First-principles data

1. YMg intermetallic (P4/nmm): DFT (r2SCAN) Y 4d projected DOS at the Fermi level (states/eV per Y atom) 1.22